## CuBi (No. 51), r²SCAN meta-GGA geometry, axes labelled c, a, b from longest to shortest
r2SCAN results
remark: without dispersion, so weakly bound layers or chains may lie too far apart
specific Sharvin conductance, (001) plane: 0.124 ×10¹⁵ S/m²
specific Sharvin conductance, (100) plane: 0.520 ×10¹⁵ S/m²
specific Sharvin conductance, (010) plane: 0.422 ×10¹⁵ S/m²
specific Sharvin conductance, (110) plane: 0.461 ×10¹⁵ S/m²
specific Sharvin conductance, (101) plane: 0.452 ×10¹⁵ S/m²
specific Sharvin conductance, (011) plane: 0.387 ×10¹⁵ S/m²

## gaseous PtH(acac)2Cl, acac: acetylacetonate
ωB97X-D3(BJ) results
remark: a species has a lower, rearranged form
dipole moment μ: 5.66 D

## Cu (No. 225), substitutional Ni on the Cu site at the 1/2⟨110⟩ edge dislocation, 1/2⟨110⟩(111) slip system, dislocation line along ⟨112⟩, one defect every 8.7 Å along the dislocation
RPBE on PBEsol geometries results
remark: the same calculation in r2SCAN missed its lab check
dislocation binding energy Eb (Eb > 0 means attraction): 0.02 eV

## polar orthorhombic (Pca21) Hf0.5Zr0.5O2 with Ga on 6.25% of the cation sites and compensating vacancies on 1.56% of the O sites, clamped to the polar phase's (111) plane at +2% biaxial strain, in its own lowest orientation, one quasi-random Hf15Zr15Ga2O63 cell
PBEsol results
remark: not checked against measurements
smallest of the three pseudocubic lattice parameters: 5.054 Å
intermediate pseudo-cubic cell parameter: 5.079 Å
longest cell edge in the pseudocubic setting: 5.285 Å

## gas-phase dissociative ionization e⁻ + TeMe(CF3) → TeMe + CF3⁺ + 2 e⁻
CCSD(T)//ωB97X-D3(BJ) results
remark: not checked against measurements
reaction threshold energy from thermochemistry at 0 K: 11.27 eV

## asymmetric 61.9° grain boundary (1 -5 5)/(-7 -1 1) (Σ17) in fcc Au
RPBE results
remark: not checked against measurements
specific grain boundary energy: 0.23 J m-2

## aqueous cleavage of the Si-O bond of Si(OSi(OH)3)(OH)2-OSi(OH)3 (a cluster model of SiO2) by HF, 3 extra explicit H2O, [etchant] = 1 M, associative pathway
LC-ωPBE-D3(BJ)/SMD//B3LYP-D4 results
remark: this method missed its lab check
ΔG of the product complex vs. separated reactants (25 °C): 6.8 kJ mol⁻¹

## dissociative electron attachment to gas-phase SnHF2 yielding F⁻ and SnHF
B2GP-PLYP-D3(BJ)//ωB97X-D3(BJ) results
remark: not checked against measurements
reaction threshold energy from thermochemistry at 0 K: 0.08 eV

## isolated neutral Li–Pb diatomic system, lowest state found, referenced to the free atoms
scalar-relativistic Hartree-Fock results
remark: not checked against measurements; lacks spin-orbit coupling, which matters here
potential energy of interaction with the atoms 2.2 Å apart: -0.455 eV

## gaseous TaBr
ωB97M-V//PBE0-D3(BJ) results
remark: spin-orbit coupling is treated only roughly; a ground state's spin is unsure
ground-state spin multiplicity, M = 2S + 1: 3

## α-cristobalite SiO2(101) with 4.9 F per nm², etch step (*O)3SiF + Cl(g) → (*O)2SiClF + *O• (Cl• breaking the Si-O back bond, from the Si side), 1.63 nm² cell
RPBE//r2SCAN+rVV10 results
remark: not checked against measurements; without the halogen atom's spin-orbit coupling
adsorption energy E_ads before reaction (negative = exothermic): 0.14 eV
ΔE_rxn from isolated reactants to product: 1.15 eV

## Pb single atom on defective free-standing 1H-WS2 monolayer with a four-atom vacancy (1 W + 3 neighbouring S) cut from the upper side, in its adsorbed configuration, reached from the upper face
r2SCAN+rVV10 results
Bader effective charge of Pb, positive for electron loss: 0.72 e
Hirshfeld atomic spin moment, Pb: 0.00 Bohr magnetons
total magnetic moment: 0 Bohr magnetons
r_min(Pb–W): 3.05 Å

## the reaction SiCH2CHCH2* → CH2CHCH2* + Si* on Si-terminated NiSi2(111)
harmonic transition-state theory on optB88-vdW//rev-vdW-DF2 results
remark: the same calculation in rev-vdW-DF2 missed its lab check on barriers
log10 of the forward rate constant in s⁻¹ at 200 °C: 5.1
log10 of the forward rate constant in s⁻¹ at 300 °C: 6.6
log10 of the forward rate constant in s⁻¹ at 400 °C: 7.6
log10 kb (s⁻¹ per site, unit coverages) at 300 °C: 5.6

## surface decomposition of SiBrI* to SiBr* + I* on the Si termination of TaSi2(10-12)
harmonic transition-state theory on optB88-vdW//rev-vdW-DF2 results
remark: the same calculation in rev-vdW-DF2 missed its lab check on barriers; the surface itself rearranges
log10 kb (s⁻¹ per site, unit coverages) at 300 °C: 4.8

## amorphous InGaZnO4 with 6.9 OH/nm², reaction BuSH → SBu* + H* (by S-H scission; BuSH = butanethiol), 1.16 nm² supercell
optB88-vdW//r2SCAN+rVV10 results
remark: not checked against measurements; one patch of a glass that a learned potential made; the slab has a lower form
energy change of reaction from isolated reactants to adsorbed products: -1.87 eV

## amorphous In-Ga-Zn-O (In:Ga:Zn = 5:1:3), In atom (bonded to 5 O at 2.12 to 2.19 Å), quenched sample no. 1, free of defects
r2SCAN with semicore states results
remark: such values missed their lab check, which had only other elements; a learned potential made the glass
¹¹⁵In quadrupole coupling C_Q (eQV_zz/h): -208 MHz

## gas-phase reaction BH2(NEt2) → BH3 + EtN=CHMe
r2SCAN-D4//PBE0-D3(BJ) results
remark: not checked against measurements
enthalpy of reaction at 298 K: 238.3 kJ mol⁻¹

## Zn+Hf co-substituted rocksalt GaN (cation-site fractions: 16.7% Zn, 16.7% Hf), fully relaxed, single Ga32Zn8Hf8N48 SQS
HSE06 on r2SCAN+rVV10 geometries results
remark: this method missed its lab check
calculated energy band gap (counting any defect levels): 2.6 eV

## cuprite (Cu2O), Ti_Cu center
r2SCAN with HSE06 band edges + a hydrogenic model with r2SCAN's band mass results
remark: spin-orbit coupling matters here, and is left out; less sure for a partly filled d or f shell; this method missed its lab check
E(0/+) - E_VBM: 1.88 eV
E_CBM - E(0/+): 0.15 eV

## isolated neutral F–Xe diatomic system, lowest state found, referenced to the free atoms
scalar-relativistic PBE0 results
remark: not checked against measurements
potential energy of interaction with the atoms 1.1 Å apart: 48.31 eV
potential energy of interaction with the atoms 1.2 Å apart: 29.32 eV
potential energy of interaction with the atoms 1.3 Å apart: 17.84 eV
potential energy of interaction with the atoms 1.4 Å apart: 10.86 eV
potential energy of interaction with the atoms 1.5 Å apart: 6.559 eV
potential energy of interaction with the atoms 1.6 Å apart: 3.869 eV

## wurtzite GaN (P63mc), interstitial Ga, charge +2, spin 1/2, about C3v symmetry, nucleus: N with 4 Ga at 1.94 to 1.95 Å, 4.91 Å from the atom with the most spin, mean of 3 alike
HSE06 results
isotropic hyperfine parameter A_iso of ¹⁴N: 3.91 MHz
dipolar hyperfine coupling T of ¹⁴N (A∥ = A_iso + 2T): 0.41 MHz
¹⁴N NQCC: 0.18 MHz
quadrupole asymmetry parameter: 0.17
Voronoi atomic spin population ρ: 0.009 electrons
s-orbital spin population in the atom's PAW sphere: 0.001 electrons

## the reaction NCCN* → CCN* + N* on Ru(10-15)
optB88-vdW//rev-vdW-DF2 results
remark: not checked against measurements
reaction energy for separately adsorbed reactants and products: -1.21 eV

## NH3-covered Ru/Si-terminated RuSi(110) in the CsCl structure, surface cell area 0.97 nm²
harmonic free energies on r2SCAN+rVV10//rev-vdW-DF2 results
remark: not checked against measurements; rough, and ignores reactions
θeq(200 °C, 10 Pa NH3): 0.0 per nm²
θeq(300 °C, 10 Pa NH3): 0.0 per nm²
θeq(400 °C, 10 Pa NH3): 0.0 per nm²

## Li7Sn2 (No. 65), geometry optimized at the r²SCAN level, axis convention c < a < b
PBEsol + Boltzmann transport with a constant relaxation time results
remark: the same calculation in r2SCAN missed its lab check on Hall coefficients for a constant mean free path; a component's sign depends on the scattering that is assumed; so anisotropic that a polycrystal's value can lie far from the mean
ordinary RH at 295 K (H ∥ a, low-field limit, negative if electron-like): -1.72 ×10⁻¹⁰ m³/C
low-field Hall coefficient R0 for H ∥ b at T = 295 K: -0.648 ×10⁻¹⁰ m³/C
ordinary weak-field Hall coefficient at 295 K with the field along the c axis (negative for electron-like carriers): -14.1 ×10⁻¹⁰ m³/C
direction-averaged ordinary low-field Hall coefficient RH at 295 K (negative for electrons): -5.47 ×10⁻¹⁰ m³/C

## the gas-phase reaction Al(NMe2)2(OiPr) → Al(NMe2)(OiPr) + NMe2
a collision-limit estimate on PBE0-D3(BJ) results
remark: not checked against measurements
log10 of an upper bound on the high-pressure rate constant in s⁻¹ at 200 °C: -19.5
log10 of an upper bound on the high-pressure rate constant in s⁻¹ at 300 °C: -12.6
log10 of an upper bound on the high-pressure rate constant in s⁻¹ at 400 °C: -7.8

## HfO2 with the monoclinic P21/c structure, Al acceptors on 12.5% of the cation sublattice, O-site vacancies (3.12%) providing charge compensation, fully relaxed, single Hf28Al4O62 SQS
HSE06 results
remark: not checked against measurements
smallest of the three pseudocubic lattice parameters: 5.064 Å
intermediate pseudo-cubic cell parameter: 5.132 Å
longest cell edge in the pseudocubic setting: 5.259 Å

## zinc blende Si0.5Ge0.5, Pd_Si center, alloy with ordered site occupancy, spin-only moment 1 μ_B at charge state -1, 0 μ_B at charge state -2
r2SCAN results
remark: the spin is unsure; one charge would lose its carrier to a band; the carrier changes its orbital on the way; from an extrapolated curve; such barriers missed their lab check, and real ones can be far lower
height of the crossing point above the initial-state minimum in the configuration coordinate diagram, electron capture at q = -1: 0.10 eV
ΔEb for hole capture, q = -2 (classical, from potential energy curves along the configuration coordinate): 1.51 eV

## aq. reaction yielding SiH3(NH2) + Si(OH)(NHSiH3)2(OS(O)2(OH)) from H2SO4 + Si(OH)(NHSiH3)3, 1 M undissociated species in pure water, implicit solvent only
ωB97M-V/SMD//B3LYP-D4 results
remark: checked against only a few measurements
free-energy change ΔG from reactants to products at 25 °C: -54.1 kJ mol⁻¹
ΔE_elec of reaction: -62.9 kJ mol⁻¹

## clean (-111) facet of m-HfO2, top Hf atom (originally bonded to 6 O) carrying 1 CH3COO (the surface has 1 H on its O atoms), 1.31 nm² surface cell
r2SCAN+rVV10 results
Hf Bader charge: 2.77 e
total net charge on the ligands (Bader): -0.73 e
outward shift of the Hf atom: 0.05 Å
length of the shortest bond between Hf and a surface atom: 2.08 Å
no. of Hf-surface bonds left: 6

## bare W(110), reaction C2H5O* + H2O → EtOH + OH* at a full inhibitor layer of ethanol (bound by EtOH → C2H5O* + ½ H2; 6.7 per nm²), 1.48 nm² cell, gas at 10 Pa
transition-state theory on r2SCAN+rVV10 results
remark: this method missed its lab check on layers' densities and losses; includes a rearrangement of the surface; the loss may only thin the layer
log10 of the net rate per site in s⁻¹ at 150 °C, ignoring competing reactions: 4.8
log10 of the net rate per site in s⁻¹ at 250 °C, ignoring competing reactions: 4.6
log10 of the net rate per site in s⁻¹ at 350 °C, ignoring competing reactions: 4.3
log10 of the net rate per site in s⁻¹ at 450 °C, ignoring competing reactions: 3.9

## homogeneous gas reaction in which MoO2I2 and SiH2Cl2 swap ligands to yield MoH(O)2I and SiHCl2I
transition-state theory with Eckart tunneling on r2SCAN-D4//ωB97X-D3(BJ) results
remark: not checked against measurements
log10 of the bimolecular rate constant in cm³/(molecule·s) at 100 °C (high-pressure limit): -31.1
log10 of the bimolecular rate constant in cm³/(molecule·s) at 200 °C (high-pressure limit): -27.8
log10 of the bimolecular rate constant in cm³/(molecule·s) at 300 °C (high-pressure limit): -25.6
log10 of the bimolecular rate constant in cm³/(molecule·s) at 400 °C (high-pressure limit): -24.1

## isolated neutral Ti–Ir diatomic system, lowest electronic state identified
scalar-relativistic r2SCAN results
excitation energy from the lowest to the next electron configuration found at 1.6 Å: 0.55 eV